First-principles data

With HSE06, we obtain for a silver atom occupying a palladium lattice site (Ag_Pd) (site 1 of 2) in D022 VPd3 (sublattice concentration 1/24) an average DOS within approximately ±0.4 eV of the Fermi level of 0.368 states/eV per atom, an electron spin polarization in an energy window around EF of 19.29 % and a largest local spin magnetic moment μ_spin of 1.302 μB.